First-principles data

Mn$_{2}$Ga$_{5}$, slab cut parallel to the (100) plane, about 9 Å thick, with Sn for the outermost Ga; PBEsol; DOS near E$_{F}$ (about ±0.2 eV) 0.553 states/eV per atom; spin polarisation near the Fermi level -1.85 %; largest atomic spin magnetic moment 2.580 μB
Mg$_{3}$ZnAl(100) surface (C2/m, #12), 10.4 Å film; rev-vdW-DF2; DOS near E$_{F}$ (about ±0.2 eV) 0.338 states/eV per atom